Si-terminated CoSi2(111)/Ta-terminated TaN(0001) (WC type) coincidence interface with Ru on the Co site, most favorable segregation site, 1 solute per 0.86 nm², supercell with 7:12 surface cells, rotation angle 10.9°, in-plane strains in TaN of -2.2% and -2.2% by DFT (r2SCAN) (remark: an idealized interface, with no sites tried inside the TaN) → minimum Ru-Si distance from the solute 2.32 Å, minimum Ru-Ta distance from the solute 2.75 Å, net atomic charge of the Ru solute (Bader) -1.28 e, Voronoi volume of the Ru solute 13.6 Å3